Computed values

SG4 gives TaTiSi₃C₅ (Cm) a density of states within about 0.2 eV of the Fermi level of 0.184 states/eV per atom.

LDA predicts that Ta₃Co₅ (Cmmm) has a density of states within about 0.2 eV of the Fermi level of 0.924 states/eV per atom.

GAM gives Pd₄Si (P4/nmm) a density of states within about 0.2 eV of the Fermi level of 0.381 states/eV per atom.

HSE06 gives ordered In₀.₇₅Al₀.₂₅As (R3̄m) (remark: doubtful) a density of states within about 0.2 eV of the Fermi level of 0.391 states/eV per atom.

HISS gives Pd₄NiCuSn₂ (Pmmm) a density of states within about 0.2 eV of the Fermi level of 0.293 states/eV per atom, a shear modulus (Hill average) of 53.13 GPa, a Young's modulus (Hill average) of 143.3 GPa, a Poisson's ratio (Hill average) of 0.349, a longitudinal speed of sound in a polycrystal of 4.591 km/s and a transverse speed of sound in a polycrystal of 2.213 km/s.

PBEsol predicts that CdCuZn2O4 (P2/m) (at 4 GPa) has a density of states within about 0.2 eV of the Fermi level of 0.451 states/eV per atom.

SCAN predicts that Pt2Zr2O (P4/mmm) has a density of states within about 0.2 eV of the Fermi level of 0.659 states/eV per atom.

r2SCAN gives Hf₈Pt (I4/mmm) a density of states within about 0.2 eV of the Fermi level of 1.357 states/eV per atom.